Computed values

r²SCAN predicts that AgBiS₂ in R3̄m has a nearest neighbours (Ag–S) of 2.79 Å and a nearest neighbours (Bi–S) of 2.84 Å.

r²SCAN+U gives MgV₅O₁₀ in P1 a nearest neighbours (V–O) of 1.71 Å and a nearest neighbours (Mg–O) of 1.97 Å.